Computed values

compound  space group  method  result
tetragonal YMn₂Ga₅  I4/mmm  r2SCAN meta-GGA  mean Bader basin volume (Y) 15.0 Å³; mean Bader basin volume (Mn) 13.1 Å³; mean Bader basin volume (Ga) 18.5 Å³
tetragonal PbScO₂F  P4mm  r2SCAN meta-GGA  mean Bader basin volume (Pb) 22.5 Å³; mean Bader basin volume (Sc) 8.5 Å³; mean Bader basin volume (O) 14.3 Å³; mean Bader basin volume (F) 13.3 Å³
rhombohedral Rh₃Ga₂Al₂  R3̄m  r2SCAN meta-GGA  mean Bader basin volume (Rh) 21.0 Å³; mean Bader basin volume (Ga) 14.1 Å³; mean Bader basin volume (Al) 5.8 Å³
Sr2GaGe3  Cm  r2SCAN meta-GGA  mean Bader basin volume (Sr) 20.3 Å³; mean Bader basin volume (Ga) 25.1 Å³; mean Bader basin volume (Ge) 28.6 Å³
Dy2MgGe2  P4/mbm  r2SCAN meta-GGA  mean Bader basin volume (Dy) 18.8 Å³; mean Bader basin volume (Mg) 12.2 Å³; mean Bader basin volume (Ge) 30.4 Å³
tetragonal YTaAl  P4/nmm  r2SCAN meta-GGA  mean Bader basin volume (Y) 18.1 Å³; mean Bader basin volume (Ta) 22.4 Å³; mean Bader basin volume (Al) 27.4 Å³
tetragonal ScMnCoB₂  I4̄m2  r2SCAN meta-GGA  mean Bader basin volume (Sc) 9.4 Å³; mean Bader basin volume (Mn) 10.5 Å³; mean Bader basin volume (Co) 11.6 Å³; mean Bader basin volume (B) 10.6 Å³
orthorhombic SrMn₂O₄  Pmmn  r²SCAN+U  mean Bader basin volume (Sr) 18.0 Å³; mean Bader basin volume (Mn) 8.3 Å³; mean Bader basin volume (O) 14.6 Å³
tetragonal CaRu₂SiAs  I4mm  r2SCAN meta-GGA  mean Bader basin volume (Ca) 13.1 Å³; mean Bader basin volume (Ru) 19.6 Å³; mean Bader basin volume (Si) 14.3 Å³; mean Bader basin volume (As) 19.9 Å³
monoclinic CuAu₃Zn  C2/c  r2SCAN meta-GGA  mean Bader basin volume (Cu) 11.2 Å³; mean Bader basin volume (Au) 18.6 Å³; mean Bader basin volume (Zn) 10.9 Å³
tetragonal Ba₂Ag₄SnBi₃  P4̄m2  r²SCAN+rVV10  mean Bader basin volume (Ba) 28.8 Å³; mean Bader basin volume (Ag) 23.9 Å³; mean Bader basin volume (Sn) 29.4 Å³; mean Bader basin volume (Bi) 33.1 Å³
orthorhombic Pt₃Zn  Cmmm  r2SCAN meta-GGA  mean Bader basin volume (Pt) 16.3 Å³; mean Bader basin volume (Zn) 10.2 Å³
rhombohedral Y₃IrO₆  R3̄  r2SCAN meta-GGA  mean Bader basin volume (Y) 12.6 Å³; mean Bader basin volume (Ir) 14.5 Å³; mean Bader basin volume (O) 13.8 Å³
WRhPt  I4mm  r2SCAN meta-GGA  mean Bader basin volume (W) 13.0 Å³; mean Bader basin volume (Rh) 14.8 Å³; mean Bader basin volume (Pt) 16.8 Å³
orthorhombic MnRh₆Al₅  Cmmm  r2SCAN meta-GGA  mean Bader basin volume (Mn) 9.9 Å³; mean Bader basin volume (Rh) 20.7 Å³; mean Bader basin volume (Al) 5.2 Å³
CaFe2O4-type BaGd₂O₄  -  r2SCAN meta-GGA  mean Bader basin volume (Ba) 22.7 Å³; mean Bader basin volume (Gd) 14.8 Å³; mean Bader basin volume (O) 15.2 Å³
Na3Sr2PaS6  C2/m  r²SCAN+rVV10  mean Bader basin volume (Na) 9.6 Å³; mean Bader basin volume (Sr) 18.4 Å³; mean Bader basin volume (Pa) 18.7 Å³; mean Bader basin volume (S) 34.8 Å³
tetragonal Li₂HfTiPd₂In₂  P4̄m2  r2SCAN meta-GGA  mean Bader basin volume (Li) 3.3 Å³; mean Bader basin volume (Hf) 16.3 Å³; mean Bader basin volume (Ti) 12.8 Å³; mean Bader basin volume (Pd) 25.0 Å³; mean Bader basin volume (In) 22.9 Å³
monoclinic Nb₂Ir₂SnGe  Pm  r2SCAN meta-GGA  mean Bader basin volume (Nb) 14.6 Å³; mean Bader basin volume (Ir) 23.6 Å³; mean Bader basin volume (Sn) 19.7 Å³; mean Bader basin volume (Ge) 17.3 Å³
Hf2SbAs  P63/mmc  r2SCAN meta-GGA  mean Bader basin volume (Hf) 15.0 Å³; mean Bader basin volume (Sb) 31.3 Å³; mean Bader basin volume (As) 25.4 Å³
monoclinic Pd₃GaSn  P2₁/m  r2SCAN meta-GGA  mean Bader basin volume (Pd) 17.4 Å³; mean Bader basin volume (Ga) 11.9 Å³; mean Bader basin volume (Sn) 17.4 Å³
tetragonal Ti₂IrPt  P4/mmm  r2SCAN meta-GGA  mean Bader basin volume (Ti) 9.4 Å³; mean Bader basin volume (Ir) 20.6 Å³; mean Bader basin volume (Pt) 21.2 Å³
orthorhombic Ra₂Ce₂O₅  Pbam  r²SCAN+U  mean Bader basin volume (Ra) 29.5 Å³; mean Bader basin volume (Ce) 20.3 Å³; mean Bader basin volume (O) 17.0 Å³
Mn5Fe5Si2C2  Cmcm  r2SCAN meta-GGA  mean Bader basin volume (Mn) 11.4 Å³; mean Bader basin volume (Fe) 10.2 Å³; mean Bader basin volume (Si) 13.9 Å³; mean Bader basin volume (C) 9.2 Å³
monoclinic PtIr₂(NH₃)₁₀Cl₁₀  C2/m  r²SCAN+rVV10  mean Bader basin volume (Pt) 14.2 Å³; mean Bader basin volume (Ir) 14.5 Å³; mean Bader basin volume (N) 13.5 Å³; mean Bader basin volume (H) 3.3 Å³; mean Bader basin volume (Cl) 28.9 Å³
FrMgCoF6  Imma  r²SCAN+U  mean Bader basin volume (Fr) 39.7 Å³; mean Bader basin volume (Mg) 4.4 Å³; mean Bader basin volume (Co) 7.1 Å³; mean Bader basin volume (F) 14.4 Å³
tetragonal HfCoRh₄Zn₂  P4/mmm  r2SCAN meta-GGA  mean Bader basin volume (Hf) 11.8 Å³; mean Bader basin volume (Co) 10.8 Å³; mean Bader basin volume (Rh) 17.0 Å³; mean Bader basin volume (Zn) 11.1 Å³
tetragonal SrYAg  I4mm  r2SCAN meta-GGA  mean Bader basin volume (Sr) 24.5 Å³; mean Bader basin volume (Y) 32.4 Å³; mean Bader basin volume (Ag) 39.1 Å³
monoclinic C₈H₁₀  P2₁/c  r²SCAN+rVV10  mean Bader basin volume (C) 10.6 Å³; mean Bader basin volume (H) 6.6 Å³
Zr2PdPtAl2  P-6m2  r2SCAN meta-GGA  mean Bader basin volume (Zr) 14.4 Å³; mean Bader basin volume (Pd) 24.9 Å³; mean Bader basin volume (Pt) 29.2 Å³; mean Bader basin volume (Al) 10.1 Å³
Bi3ScO7  C2221  r2SCAN meta-GGA  mean Bader basin volume (Bi) 16.5 Å³; mean Bader basin volume (Sc) 8.6 Å³; mean Bader basin volume (O) 14.0 Å³
orthorhombic Ba₃MnN₄  Pbca  r2SCAN meta-GGA  mean Bader basin volume (Ba) 26.0 Å³; mean Bader basin volume (Mn) 7.9 Å³; mean Bader basin volume (N) 17.8 Å³